NaSrCoF6 (P1)
functional: PBE+U
computed gap between filled and empty bands at the mesh's k-points, which can be wider than the band gap (0 if under 0.1 eV): 2.13 eV